Simulation summary

Sm2SnS5 in Pbam by DFT (PBE) -> calculated density 5.50 g/cm^3, E_hull (compound itself excluded from the hull) 2 meV atom⁻¹, total density of states (TDOS) at EF 0.01 per eV per atom